{"compound": "β-N4Si3", "system": "vacancy-assisted diffusion of substitutional P on N sites, singly positive", "method": "RPA+ on HSE06's orbitals", "remark": "At the highest saddle the closed shell isn't the lowest electronic state; this method missed its lab check", "diffusion barrier along [0 0 1] [eV]": 4.93}
{"compound": "massicot (OPb)", "system": "neutral Pb vacancy, Pb-rich regime", "method": "r²SCAN+rVV10", "formation energy E_f [eV]": 4.7}
{"compound": "LuPd2Si2 (001) surface", "space_group": "I4/mmm", "system": "terminated by half a plane of Lu, with Si beneath", "method": "DFT (r2SCAN)", "surface energy per unit area [J/m²]": 1.9}
{"compound": "CaIr3Si7", "space_group": "R-3c", "system": "dilute-limit As incorporation", "method": "DFT (r2SCAN)", "remark": "it replaces Si; with a chemical potential of -0.13 eV for the replaced atom", "solution enthalpy referenced to the pure solute element [eV]": 0.23}